Calculated properties

When hexagonal NiPdSi in P-62m is calculated with DFT (r2SCAN), the superconducting T_c for a Coulomb pseudopotential of 0.10 is 0.00 K and the superconducting T_c for a Coulomb pseudopotential of 0.16 is 0.00 K.
When monoclinic SnGeO3 in P2_1/c is calculated with r2SCAN+rVV10 (remark: has imaginary modes), the most negative vibrational frequency of the lattice is -15 1/cm and the maximum phonon frequency is 824 1/cm.
When SrMgB2O5 in P21/c is calculated with DFT (r2SCAN), the root mean square displacement (RMSD) of B along the crystallographic a axis at 298 K is 0.095 Å, the rms displacement of B along the b axis at 298 K is 0.075 Å, the rms thermal displacement of B atoms parallel to c at 298 K is 0.073 Å, the root mean square displacement (RMSD) of O along the crystallographic a axis at 298 K is 0.121 Å, the rms displacement of O along the b axis at 298 K is 0.085 Å and the rms thermal displacement of O atoms parallel to c at 298 K is 0.084 Å.
We ran PBEsol with spin–orbit coupling on α-tungsten carbide and found that its bulk resistivity at room temperature is 13 μΩ-cm. Measurements on it find a resistivity of 20 μΩ cm (hexagonal, 293 K).